Computed values

* Ca2Sb in I4/mmm, on the lattice of Ca2Bi: PBEsol average nearest-neighbour interatomic distance 3.223 Å, mean distance between the antimony site and the 9 closest atoms 3.356 Å
* palladium sulfide in P63/mmc, on the lattice of NiS: PBEsol average nearest-neighbour interatomic distance 2.340 Å, mean distance between the palladium site and the 8 closest atoms 2.389 Å
* ordered AlP0.5As0.5 in P-4m2, +4.5% biaxial strain in the (001) plane, other dimensions held: PBEsol average nearest-neighbour interatomic distance 2.472 Å, minimum first-shell coordination distance d_min of P 2.458 Å, maximum first-shell P–neighbour separation r_max 2.458 Å
* half-Heusler LuAuSn, on the lattice of ScAuSn: PBEsol average nearest-neighbour interatomic distance 2.780 Å, mean distance between the lutetium site and the 4 closest atoms 2.780 Å
* CoNiGe2 in P4/mmm, on the lattice of CoNiSi2: PBEsol average nearest-neighbour interatomic distance 2.395 Å, mean distance between the germanium site and the 14 closest atoms 2.559 Å
* YGaN2 in P3m1, -3% biaxial strain in the (0001) plane, other dimensions held: PBEsol average nearest-neighbour interatomic distance 1.986 Å, minimum first-shell coordination distance d_min of Y 2.120 Å, maximum first-shell Y–neighbour separation r_max 2.269 Å
* V2TlS2 in I4/mmm, on the lattice of Ni2TlS2: PBEsol average nearest-neighbour interatomic distance 2.503 Å, mean distance between the vanadium site and the 4 closest atoms 2.345 Å
* ordered Si0.5Sn0.5 in P-6m2, -2.4% biaxial strain in the (0001) plane, other dimensions held: r2SCAN average nearest-neighbour interatomic distance 2.452 Å, minimum first-shell coordination distance d_min of Si 2.348 Å, maximum first-shell Si–neighbour separation r_max 2.556 Å
* RbO3Cl in R3m, on the lattice of RbO3Br: r2SCAN average nearest-neighbour interatomic distance 1.813 Å, mean distance between the chlorine site and the 3 closest atoms 1.494 Å
* AlRu in P63/mmc, on the lattice of AlCu: PBEsol average nearest-neighbour interatomic distance 2.570 Å, mean distance between the ruthenium site and the 12 closest atoms 2.658 Å
* rocksalt strontium selenide in Fm-3m, +2.25% shear strain between [001] and [110]: PBEsol average nearest-neighbour interatomic distance 3.098 Å, minimum first-shell coordination distance d_min of Sr 3.098 Å, maximum first-shell Sr–neighbour separation r_max 3.098 Å
* GaAlPSb in Pmm2, -3.6% uniaxial strain along [010], other dimensions held: PBEsol average nearest-neighbour interatomic distance 2.426 Å, minimum first-shell coordination distance d_min of Sb 2.560 Å, maximum first-shell Sb–neighbour separation r_max 2.591 Å